DFT results

D03 Fe3Ga, at 4 GPa
functional: LDA
DOS within ~0.2 eV of E_F: 1.019 states/eV per atom
Fermi velocity averaged over the Fermi surface: 2.035 10⁵ m/s
spin polarisation near the Fermi level: -0.68 %
maximum atom-resolved spin moment: 2.270 μ_B
expt.: Fe3Ga (Fm-3m) at ambient pressure: ordered moment 1.5 μB (for Fe, 298 K, site A)

Nb2VRh (P4/mmm)
functional: optPBE-vdW
DOS within ~0.2 eV of E_F: 0.912 states/eV per atom
Fermi velocity averaged over the Fermi surface: 2.827 10⁵ m/s